Task: estimate the LAK on r²SCAN geometries result for a Ga atom (bonded to 4 O; 3.39 Å from the defect) at an O vacancy (charge +2; the missing O was bonded to 2 In and 2 Ga; nearest metals In at 1.8 Å, Ga at 2.1 Å, In at 2.2 Å, Ga at 2.6 Å and Ga at 3.4 Å) in amorphous ternary oxide containing indium and gallium in a mole ratio of 2 to 1 (remark: such values missed their lab check; a learned potential made the glass; includes a lasting rearrangement of the glass).
Answer: quadrupole coupling C_Q of ⁷¹Ga 20.0 MHz

Q: What does r²SCAN+rVV10 give for a shorted capacitor of wurtzite Al0.67Sc0.33N (0001) between Pt(111) electrodes (8 cation planes thick, ordered alloy with zigzag chains of the rarer cation, fcc Pt strained to fit the film, abrupt single-domain model, with 1 N removed and 1 O added for each outermost cation at its top interface, polarized away from the top interface) (remark: not checked against measurements)?
A: The out-of-plane polarization in the film's middle as a share of the bulk's is 103 %.

Task: estimate the PBEsol ΔSCF on r²SCAN geometries result for a pair made of a selenium atom occupying an arsenic lattice site and a magnesium atom occupying a gallium lattice site (Se_As–Mg_Ga) in gallium(III) arsenide (GaAs) (charge 0, atom: Mg with 3 As at 2.53 Å and 1 Se at 2.59 Å, part of the defect) (remark: such values missed their lab check, which had only other elements; one k-point can split like atoms by about 0.3 eV; the frozen core may make Mg's shifts 10 to 20% too large).
Answer: core-level Mg 2p binding-energy shift (relative to Mg on Ga's site at charge -1) 0.61 eV

Task: estimate the DFT-LDA result for perovskite-phase BaZrO3 with Hf occupying 6 of the Zr sites in 8 formula units (one quasi-random cell, stress-free, space group Pmma, pseudocubic axes a ≤ b ≤ c, single domain at 0 K and fixed strain) (remark: the same calculation in r2SCAN+rVV10 missed its lab check; its symmetry isn't settled).
Answer: mean static permittivity 42.0, static permittivity along a 42.6, static permittivity along b 42.7 and static permittivity along c 40.7

Task: estimate the TASK on r²SCAN geometries result for crystalline InP (F-43m) containing 6.25 Y_In impurities per hundred In sites (1.2×10²¹ cm⁻³) (periodic dopant array, charge state q = 0, cell fixed to the undoped r2SCAN+rVV10 lattice, no SOC) (remark: not checked against measurements).
Answer: band velocity relative to the undoped band's (corrected for the array's band folding, conduction band, at the level that one electron per dopant would reach) 0.98, spectral weight kept by the unfolded band (conduction band, at the level that one electron per dopant would reach) 83 %, share of the band on Y (conduction band, at the level that one electron per dopant would reach) 3.5 % and share of the band on the replaced atom before doping (conduction band, at the level that one electron per dopant would reach) 3.3 %

Q: What does r2SCAN meta-GGA give for a rhenium atom occupying an iridium lattice site (Re_Ir) in iridium monosilicide (IrSi) (Pnma)?
A: The Bader charge of Re is -0.36 e, the magnetic moment of Re is 0 μB, the relaxation volume is 0.4 Å³, the shortest Re-Si distance is 2.44 Å and the shortest Re-Ir distance is 2.84 Å.

Q: What does r²SCAN+rVV10 give for an O atom (in C3H9O4Si; bonded to C and Si; accepting an H bond from O) of the adsorbed product of the step O-SiHMe(OEt)* + O3 → O-SiMe(OEt)(OOOH)* (earlier: SiHMe(OEt)2 binds at O-H and loses OEt as EtOH) on α-cristobalite SiO2(101) with 4.9 single silanols per nm² (coverage 0.61 per nm²) (remark: the product may have lower forms)?
A: The bond length O-C is 1.45 Å, the bond length O-Si is 1.64 Å, the hydrogen-bond length from H to its acceptor (accepted from O) is 1.72 Å and the height above the adsorbate-free surface's top heavy atom is 1.3 Å.

Task: estimate the r²SCAN+rVV10 on rev-vdW-DF2 geometries result for an ordered monolayer of the thiol C7H8S (R-SH → RS* + H*, R = benzyl, H* on a surface anion) on bare α-Al2O3(0001) slab (2.56 molecules/nm², 1 per cell) (remark: this kind of calculation missed its lab check; such changes were mostly too negative).
Answer: change in work function on coating (the step in the vacuum level, with no band bending) -0.91 eV

Q: What does PBEsol on r²SCAN geometries give for gold diffusion via vacancies in zirconium diboride (ZrB2) (P6/mmm) (substitutional on the Zr site, paired with a Zr vacancy, chemical potentials limited by the elemental phases or spontaneous vacancy formation, competing compounds neglected) (remark: the same calculation in r2SCAN missed its lab check; may not be converged with the cell's size; diffusion in real samples may be far faster)?
A: The activation energy of diffusion with equilibrium vacancies (Zr-rich) is 10.04 eV and the activation energy of diffusion with equilibrium vacancies (B-rich) is 6.80 eV.

Task: estimate the r2SCAN meta-GGA result for ruthenium metal (Ru) (P6_3/mmc) (pure shear stress on the (11-20) plane in the [0001] direction) (remark: past the first instability in r2SCAN).
Answer: strain energy (at 14% shear strain) 141.9 meV/atom, strain energy (at 17.5% shear strain) 202.9 meV/atom, strain energy (at 19.2% shear strain) 233.0 meV/atom and strain energy (at 21% shear strain) 261.2 meV/atom

Task: estimate the r²SCAN on r²SCAN+rVV10 geometries result for the reaction Si-N + HBr → Si-Br + H-N of one molecule with one Si-N bond in amorphous Si4O5N2 (at one 1.62 Å bond picked for a low transition state, with the attacked Si bonded to 4 N, and the leaving N to 2 Si at an angle of 142° to the bond) (remark: not checked against measurements; a learned potential made the glass).
Answer: energy of the molecule beside the bond before it reacts (relative to the free gas and the empty glass) -0.08 eV

Task: estimate the ωB97X-D3(BJ) result for gas-phase protolytic ligand exchange between Al(CH3)3 and (CH3)2NNH2 forming Al(CH3N(CH3)NH)(CH3)2 and CH4.
Answer: reaction entropy at 298 K and 1 bar -38.5 J/(mol K) and zero-point contribution to the reaction enthalpy -0.9 kJ/mol

Task: estimate the dielectric-dependent range-separated hybrid r²SCAN result for a single Zr atom adsorbed on a suspended h-BN monolayer (remark: a charge is only barely stable).
Answer: most stable charge with Fermi level in mid gap 0.00 e, highest stable charge 2 e and lowest stable charge -1 e

Q: What does HSE06 hybrid DFT give for a pair made of a silicon atom occupying an aluminum lattice site and a calcium atom occupying an aluminum lattice site (Si_Al–Ca_Al) in aluminum nitride (AlN) (charge +1, spin 1/2, about C1 symmetry, nucleus: Al with 4 N at 1.86 to 1.90 Å, 1.9 Å from the atom with the most spin, the lower in isotropic coupling's size of 2 such) (remark: the isotropic part lacks core polarization)?
A: The isotropic ²⁷Al hyperfine coupling a is -27.3 MHz and the axial ²⁷Al hyperfine coupling b (A∥ = a + 2b) is 0.81 MHz.

Task: estimate the rev-vdW-DF2 result for Cu(P(CH3)3)(acac) adsorbed on Al/Cu-terminated η2-CuAl(001) (axes b < c < a) (acac: acetylacetonate).
Answer: zero-point energy change on adsorption -0.03 eV, net Bader charge on the adsorbate -1.13 e, work function change on adsorption (one adsorbate per 1.48 nm²) -1.16 eV and highest harmonic wavenumber of the adsorbate 3093 cm-1

Q: What does r²SCAN+rVV10 give for one N2 molecule in SiOₓ glass (x = 1.75, simulated as Si40O70) (at one cell's bottleneck, in a ring of 7 Si and 6 O atoms, centred 2.13 Å from the nearest atom of the undisturbed glass, closest contact N to O 2.56 Å) (remark: the glass is a bond-switching model)?
A: The length of the hop over the barrier is 6.2 Å, the largest net move of an atom of the glass in the hop over the barrier is 0.1 Å, the barrier of that single hop from its shallower side (at coarser settings) is 1.37 eV and the barrier of that single hop from its deeper side (at coarser settings) is 1.52 eV.

Task: estimate the transition-state theory on RPBE with r²SCAN+rVV10's prefactor result for a single Ge adatom on W(110) (remark: the same calculation in r2SCAN+rVV10 missed its lab check on barriers).
Answer: rate per path of hopping in the easiest direction (25 °C) 400 s⁻¹, rate per path of hopping in the easiest direction (100 °C) 39000 s⁻¹, rate per path of hopping in the easiest direction (250 °C) 7.2e+06 s⁻¹ and rate per path of hopping in the easiest direction (400 °C) 1.3e+08 s⁻¹

Q: What does PBEsol ΔSCF on r²SCAN+rVV10 geometries give for an N atom (in Cl3H2NTa; bonded to 2 H and Ta; accepting an H bond from N) of the adsorbed product of the step N-TaCl4* + NH2 → N-TaCl3(NH2)* + Cl (earlier: TaCl5 binds at N-H and loses Cl as HCl) on θ-TaN(0001), with a full layer of NH in the places of the next N (adsorbed at an areal density of 1.12/nm²) (remark: its lab check passed, but had no case like this; an idealized termination; the slab is probably too thin, so it may be 0.4 eV off; the product may have lower forms)?
A: The core-level N 1s binding energy (from the Fermi level, calibrated to one measured line) is 398.01 eV and the core-level N 1s binding-energy shift (relative to the substrate's own line) is -0.22 eV.

Task: estimate the HSE06 (relaxed in HSE06) result for oxygen interstitial (O_i) in a-In-Ga-Zn-O with In:Ga:Zn = 1:4:1 (remark: a learned potential made the glass; not checked against measurements; it may sooner change its charge at some sites; a lower hop is often missed).
Answer: standard deviation over sites of the lowest single-hop barrier (charge -2, the spare oxide ion moves on) 0.33 eV

Task: estimate the HISS result for a pair made of a native carbon interstitial and a native carbon interstitial (C_i–C_i) in 4H-silicon carbide (spin-polarized, total moment 0 μB at charge state +2 and 1 μB at charge state +1) (remark: such values missed their lab check).
Answer: relaxation energy (charge +2, from the geometry of charge +1) 0.60 eV, Huang Rhys factor (charge +2, from the geometry of charge +1) 7.3, effective phonon energy (charge +2, along the +2/+1 configuration coordinate) 77 meV, relaxation energy (charge +1, from the geometry of charge +2) 0.79 eV, Huang Rhys factor (charge +1, from the geometry of charge +2) 7.9 and effective phonon energy (charge +1, along the +2/+1 configuration coordinate) 97 meV

Task: estimate the binary-encounter-Bethe (BEB) theory on G0W0 levels//ωB97X-D3(BJ) result for gaseous OsF3 (name: osmium trifluoride) (remark: not checked against measurements).
Answer: peak total electron-impact ionization cross section 8.82 Å² and electron energy at the peak of the ionization cross section 102 eV

Task: estimate the r2SCAN meta-GGA result for a freestanding 1.24 nm thick membrane with (111) surface orientation, made of titanium disilicide (TiSi2) (Fddd) (a < b < c setting, 20 atomic layers, Si-terminated on both faces with the cut 0.28 Å above the next Si layer, ordered O adlayer of 4.4 atoms/nm² on the top face) (remark: not checked against measurements; partly reconstructed from the ideal cut; for the clean film: partly reconstructed from the ideal cut).
Answer: adsorption energy per O atom (against ½ O2, negative if bound, without zero-point energy) -3.85 eV

Task: estimate the DFT-LDA result for Na-B co-doped wurtzite ZnO with 16.7% Na and 16.7% B on the cation sites (cell and ions relaxed to zero stress, one Zn32Na8B8O48 SQS cell, single ferroelectric domain) (remark: the same calculation in r2SCAN+rVV10 missed its lab check).
Answer: piezoelectric constant d33 13.7 pm/V, piezoelectric constant d31 -5.3 pm/V, piezoelectric constant d15 -11.1 pm/V and piezoelectric constant d33,f of a clamped film (along c) 8.65 pm/V

Q: What does RPBE give for a regular Si-N bond close to the interface between nitrided SiO2 and polar-face 4H-SiC (1.6 Å into the amorphous SiO2 from interface 1, the Si face, (0001), of 4H-SiC against nitrided SiO2, total charge 0, reaction: Si-N + HF → Si-F + H-N) (remark: one path at one site in one model; may include a change elsewhere in the stack; not checked against measurements)?
A: The energy of the initial state relative to the neutral site alone and HF in the gas is 0.08 eV, the energy of the transition state relative to the neutral site alone and HF in the gas is 1.43 eV and the energy of the final state relative to the neutral site alone and HF in the gas is 0.27 eV.